DFT results

- gas-phase proton-transfer reaction Nb(OH)₃Cl₂ + H₂O → Nb(OH)₄Cl + HCl: ωB97X-D3(BJ) Nb-Cl distance (reacting bond in the first reactant) 2.39 Å, Nb-Cl Mayer bond order (reacting bond in the first reactant) 0.88, Hirshfeld charge on the Nb in the first reactant 0.92 e, H-O distance (reacting bond in the second reactant) 0.96 Å, H-O Mayer bond order (reacting bond in the second reactant) 1.00
- gas-phase proton-transfer reaction NbCl₅ + HBr → NbBrCl₄ + HCl: ωB97X-D3(BJ) Nb-Cl distance (reacting bond in the first reactant) 2.30 Å, Nb-Cl Mayer bond order (reacting bond in the first reactant) 1.13, Hirshfeld charge on the Nb in the first reactant 0.74 e, H-Br distance (reacting bond in the second reactant) 1.42 Å, H-Br Mayer bond order (reacting bond in the second reactant) 0.99